DFT results

[r2SCAN+SOC] AlInAg2Cu2Zr2 (space group P-4m2), with the lattice vectors of Zr2Pd2Ag2InAl: density of electronic states g(E) within roughly 0.2 eV on either side of the Fermi level = 0.346 states/eV per atom
[PBEsol+SOC] PdAu (space group P-6m2): density of electronic states g(E) within roughly 0.2 eV on either side of the Fermi level = 0.653 states/eV per atom
[r2SCAN+D3(BJ)] TiW2C2Si (space group Cm): density of electronic states g(E) within roughly 0.2 eV on either side of the Fermi level = 0.285 states/eV per atom
[MS-PBEl] Sn2ZnZr (space group P4/mmm), at 1.5 GPa: density of electronic states g(E) within roughly 0.2 eV on either side of the Fermi level = 0.514 states/eV per atom, Fermi velocity averaged over the Fermi surface = 7.007 10⁵ m/s
[HSE06] V4InGeN2 (space group P-6m2): density of electronic states g(E) within roughly 0.2 eV on either side of the Fermi level = 0.497 states/eV per atom
[PBEsol] Sc2GeSe (space group R-3m), under +1.12% shear between [0001] and [1-100]: density of electronic states g(E) within roughly 0.2 eV on either side of the Fermi level = 0.247 states/eV per atom, Fermi velocity averaged over the Fermi surface = 5.107 10⁵ m/s, energy relative to the unstrained structure = 0.542 meV atom⁻¹, shearing stress (τ) = 0.773 GPa
[BEEF-vdW] RbLiZnF6 (space group P312), -0.75% uniaxial strain along [0001] (remark: doubtful: the average over energy may be far from the value at the Fermi level itself, and can even change the other way): density of electronic states g(E) within roughly 0.2 eV on either side of the Fermi level = 1.727 states/eV per atom
[r2SCAN] NiMg5 (space group P4/mmm): density of electronic states g(E) within roughly 0.2 eV on either side of the Fermi level = 0.397 states/eV per atom, unscreened plasma energy averaged over polarisation directions = 6.439 eV, Drude ħω_p (ab-plane component) = 6.418 eV, unscreened plasma frequency along c = 6.481 eV, bulk resistivity × MFP, directional mean = 11.10 10⁻¹⁶ Ω m², ρλ perpendicular to the c-axis = 10.75 10⁻¹⁶ Ω m²
[MS0] CuPd2Mg (space group Fm-3m): density of electronic states g(E) within roughly 0.2 eV on either side of the Fermi level = 0.178 states/eV per atom, Fermi velocity averaged over the Fermi surface = 9.491 10⁵ m/s
[r2SCAN] SrAuCuGe2 (space group I-4m2), +2.25% biaxial strain in the (001) plane, other dimensions held: density of electronic states g(E) within roughly 0.2 eV on either side of the Fermi level = 0.314 states/eV per atom, energy relative to the unstrained structure = 10.47 meV atom⁻¹, half-trace of the in-plane stress tensor (compression negative) = 3.557 GPa
[HISS] TiSn2Se4Te2 (space group C2/m), at 6 GPa: density of electronic states g(E) within roughly 0.2 eV on either side of the Fermi level = 0.251 states/eV per atom
[LDA (VWN)] WMo3N2 (space group Pmm2), [001] axis strained uniaxially by +2%: density of electronic states g(E) within roughly 0.2 eV on either side of the Fermi level = 0.389 states/eV per atom
[SG4] Bi3Ga2In (space group I-4m2): density of electronic states g(E) within roughly 0.2 eV on either side of the Fermi level = 0.121 states/eV per atom
[LDA] AuRuHf2 (space group Fm-3m), with the lattice vectors of Hf2RuCu: density of electronic states g(E) within roughly 0.2 eV on either side of the Fermi level = 0.696 states/eV per atom, Fermi velocity averaged over the Fermi surface = 5.467 10⁵ m/s
[rev-vdW-DF2] SnNi5 (space group Cmmm): density of electronic states g(E) within roughly 0.2 eV on either side of the Fermi level = 1.432 states/eV per atom
[SCAN] VRh3 (space group Pm-3m), -2.4% uniaxial strain along [001]: density of electronic states g(E) within roughly 0.2 eV on either side of the Fermi level = 0.522 states/eV per atom, Fermi velocity averaged over the Fermi surface = 5.241 10⁵ m/s, energy relative to the unstrained structure = 8.059 meV atom⁻¹, uniaxial tensile stress (negative in compression) = -9.074 GPa
[AM05] V3Cu2 (space group I4/mmm), at 4 GPa: density of electronic states g(E) within roughly 0.2 eV on either side of the Fermi level = 0.737 states/eV per atom
[PBEsol+SOC] Al3Pd2Y (space group P6/mmm), +3% biaxial (10-10) strain at constant perpendicular cell length: density of electronic states g(E) within roughly 0.2 eV on either side of the Fermi level = 0.435 states/eV per atom
[r2SCAN] SnCuZr (space group P63mc), (0001)-plane biaxial strain: +1.5% (remark: doubtful): density of electronic states g(E) within roughly 0.2 eV on either side of the Fermi level = 0.315 states/eV per atom
[PBEsol] LiAgCu (space group Imm2), on the lattice of AuAgCu: density of electronic states g(E) within roughly 0.2 eV on either side of the Fermi level = 0.299 states/eV per atom, unscreened plasma energy averaged over polarisation directions = 7.149 eV, bulk resistivity × MFP, directional mean = 9.703 10⁻¹⁶ Ω m²
[HSE06] Ca6InGaO2 (space group Fm-3m): density of electronic states g(E) within roughly 0.2 eV on either side of the Fermi level = 0.584 states/eV per atom
[PBEsol] RhTi5 (space group P4/mmm): density of electronic states g(E) within roughly 0.2 eV on either side of the Fermi level = 1.270 states/eV per atom, Hill shear modulus = 58.86 GPa, E_Hill = 154.4 GPa, elastic stiffness c11 = 227.6 GPa, elastic stiffness c12 = 94.32 GPa, elastic stiffness c13 = 111.0 GPa
[LDA (VWN)] HfPd2Mn (space group I4/mmm): density of electronic states g(E) within roughly 0.2 eV on either side of the Fermi level = 0.794 states/eV per atom, Fermi velocity averaged over the Fermi surface = 3.685 10⁵ m/s, spin polarization near the Fermi level = -54.23 %, maximum site-projected spin moment = 3.439 μ_B
[r2SCAN] CrVMoWC2 (space group P4mm): density of electronic states g(E) within roughly 0.2 eV on either side of the Fermi level = 0.439 states/eV per atom
[rSCAN] Al4LaY (space group F-43m): density of electronic states g(E) within roughly 0.2 eV on either side of the Fermi level = 0.624 states/eV per atom
[HSE06] Nb3Mo3SnGe (space group R3): density of electronic states g(E) within roughly 0.2 eV on either side of the Fermi level = 0.295 states/eV per atom
[r2SCAN] La2Pd2GeAs (space group P-6m2), at 2 GPa: density of electronic states g(E) within roughly 0.2 eV on either side of the Fermi level = 0.537 states/eV per atom
[LDA] GaB3N3As (space group R3m): density of electronic states g(E) within roughly 0.2 eV on either side of the Fermi level = 0.067 states/eV per atom
[LDA] TiCd2Sn (space group P4/mmm), on the lattice of TiAu2Sn: density of electronic states g(E) within roughly 0.2 eV on either side of the Fermi level = 0.372 states/eV per atom, Fermi velocity averaged over the Fermi surface = 5.342 10⁵ m/s
[rMS-RPBEl] ZnRh2CaSi (space group I4mm), at 5 GPa: density of electronic states g(E) within roughly 0.2 eV on either side of the Fermi level = 0.204 states/eV per atom
[PBEsol] YLa2Ge (space group P4/mmm): density of electronic states g(E) within roughly 0.2 eV on either side of the Fermi level = 1.187 states/eV per atom, Fermi velocity averaged over the Fermi surface = 3.373 10⁵ m/s, Hill shear modulus = 32.03 GPa, E_Hill = 79.90 GPa, elastic stiffness c11 = 81.75 GPa, elastic stiffness c12 = 27.93 GPa
[r2SCAN+rVV10] Ni2GaAl (space group P4/mmm): density of electronic states g(E) within roughly 0.2 eV on either side of the Fermi level = 0.388 states/eV per atom, Fermi velocity averaged over the Fermi surface = 7.250 10⁵ m/s